DFT results

compound & space group & functional & result \\
\hline
α-zinc phosphate & C2/c, #15 & Boltzmann equation in r2SCAN & wave-like tunneling fraction of the lattice thermal conductivity at 300 K calculated with r2SCAN 14 %; κL,max/κL,min at 300 K (r2SCAN, BTE) 1.64; lattice thermal conductivity along the least conductive direction at 300 K (BTE, r2SCAN) 1.58 W/(m·K); average frequency-normalised phonon broadening at 300 K at the r2SCAN level 2.9 %; r2SCAN BTE lattice thermal conductivity at 300 K, averaged over x, y and z 2.20 W/(m·K) \\
Ni3GeO6 & R-3, #148 & r2SCAN+U & V/N 9.4 A^3/atom \\
In7Se2S7 & C2/m, #12 & r2SCAN+rVV10 & difference in %R between polarizations (λ = 555 nm) 3 points \\
Sr4Ge3O10 & I4/mmm & r2SCAN meta-GGA & magnetic moment 0.00 μB/atom \\
Fe3GaAl & R-3m, #166 & r2SCAN+DMFT at 600 K with a fixed double counting, paramagnetic, with an assumed rate for phonons & ρ(T = 600 K) calculated within DMFT 140 μΩ-cm \\
aluminum monoselenide (AlSe) & R3m, #160 & r2SCAN+rVV10 & theoretical density 3.52 g/cm³; signed distance to the hull of all other phases (positive above) 11 meV/atom; E_coh 4.04 eV/atom \\
MoNiB & Pnma & r2SCAN meta-GGA & E_form -0.40 eV/atom \\
BaSrGaSbO6 & F-43m, #216 & HSE06 hybrid DFT & E_form -2.25 eV/atom \\